Simulation summary

Nb2PbO6 in R3 by r2SCAN shifted to the HSE06 gap => onset of direct absorption at 1 per μm 4.44 eV, calculated onset above band gap 0.36 eV, onset of direct absorption at 10 per μm 4.90 eV, direct absorption at 589 nm 0.00 per μm, efficiency of an ideal solar cell 0.5 μm thick by direct absorption 0.0 %
C6H13N3O11P2Zn2 in P-1 by r2SCAN+rVV10 shifted to the HSE06 gap => onset of direct absorption at 1 per μm 6.09 eV, calculated onset above band gap 0.01 eV, onset of direct absorption at 10 per μm 6.09 eV, direct absorption at 589 nm 0.00 per μm, efficiency of an ideal solar cell 0.5 μm thick by direct absorption 0.0 %
C24H20Cl2CuN4O4 in P-1 by r2SCAN+rVV10 shifted to the HSE06 gap => onset of direct absorption at 1 per μm 3.28 eV, calculated onset above band gap 0.28 eV, onset of direct absorption at 10 per μm 3.83 eV, direct absorption at 589 nm 0.00 per μm, efficiency of an ideal solar cell 0.5 μm thick by direct absorption 2.6 %
C4H6O6Zn in P21/c by r2SCAN+rVV10 shifted to the HSE06 gap => onset of direct absorption at 1 per μm 4.13 eV, calculated onset above band gap 0.00 eV, onset of direct absorption at 10 per μm 4.13 eV, direct absorption at 589 nm 0.00 per μm, efficiency of an ideal solar cell 0.5 μm thick by direct absorption 0.0 %
SrScO4B in Pnma by r2SCAN shifted to the HSE06 gap => onset of direct absorption at 1 per μm 6.27 eV, calculated onset above band gap 0.33 eV, onset of direct absorption at 10 per μm 6.53 eV, direct absorption at 589 nm 0.00 per μm, efficiency of an ideal solar cell 0.5 μm thick by direct absorption 0.0 %
C14H18I2N2P2 in P21 by r2SCAN+rVV10 shifted to the HSE06 gap => onset of direct absorption at 1 per μm 2.80 eV, calculated onset above band gap 0.06 eV, onset of direct absorption at 10 per μm 2.81 eV, direct absorption at 589 nm 0.00 per μm, efficiency of an ideal solar cell 0.5 μm thick by direct absorption 6.9 %
beta-SbBr3 by r2SCAN+rVV10 shifted to the HSE06 gap => onset of direct absorption at 1 per μm 3.91 eV, calculated onset above band gap 0.12 eV, onset of direct absorption at 10 per μm 4.12 eV, direct absorption at 589 nm 0.00 per μm, efficiency of an ideal solar cell 0.5 μm thick by direct absorption 0.1 %
PbP6N12H4 in Fmm2 by r2SCAN shifted to the HSE06 gap+SOC => onset of direct absorption at 1 per μm 4.32 eV, calculated onset above band gap 0.11 eV, onset of direct absorption at 10 per μm 5.13 eV, direct absorption at 589 nm 0.00 per μm, efficiency of an ideal solar cell 0.5 μm thick by direct absorption 0.0 %
K4AtBr3 in Cmmm by r2SCAN+rVV10 shifted to the HSE06 gap => onset of direct absorption at 1 per μm 4.72 eV, calculated onset above band gap 0.28 eV, onset of direct absorption at 10 per μm 5.80 eV, direct absorption at 589 nm 0.00 per μm, efficiency of an ideal solar cell 0.5 μm thick by direct absorption 0.0 %
Cs4Sb2S5 in Cm by r2SCAN+rVV10 shifted to the HSE06 gap => onset of direct absorption at 1 per μm 3.18 eV, calculated onset above band gap 0.08 eV, onset of direct absorption at 10 per μm 3.62 eV, direct absorption at 589 nm 0.00 per μm, efficiency of an ideal solar cell 0.5 μm thick by direct absorption 2.8 %
Ba3SiS5 in I4/mcm by r2SCAN+rVV10 shifted to the HSE06 gap => onset of direct absorption at 1 per μm 3.74 eV, calculated onset above band gap 0.59 eV, onset of direct absorption at 10 per μm 4.43 eV, direct absorption at 589 nm 0.00 per μm, efficiency of an ideal solar cell 0.5 μm thick by direct absorption 0.6 %
AgGe2O6As in C2/c by r2SCAN shifted to the HSE06 gap => onset of direct absorption at 1 per μm 4.20 eV, calculated onset above band gap 0.34 eV, onset of direct absorption at 10 per μm 4.71 eV, direct absorption at 589 nm 0.00 per μm, efficiency of an ideal solar cell 0.5 μm thick by direct absorption 0.0 %